First-principles data

HISS+SOC gives HfNbC [R3m] (on the lattice of TiNbC) an average DOS within approximately ±0.2 eV of the Fermi level of 0.480 states/eV per atom and an avg. Fermi velocity vF of 5.177 10⁵ m/s.